Computed values

* amorphous In-Zn oxide (In:Zn = 1:1), In atom (bonded to 5 O; 3.51 Å from the defect) at interstitial H (charge -1; as H on metal; nearest metals Zn at 1.7 Å, Zn at 1.8 Å, In at 2.2 Å, Zn at 3.3 Å and Zn at 3.3 Å): r2SCAN (remark: not checked against measurements; a learned potential made the glass; usually not the lowest form at this charge; includes a lasting rearrangement of the glass; without the cell's charged background, about 0.2 eV higher per unit of positive charge; with the core hole its sign may differ) In 1s binding energy shift in the initial-state approximation, relative to the In mean in the pristine film -0.11 eV, In 1s BE shift (initial state only, same atom, defective minus pristine) -0.26 eV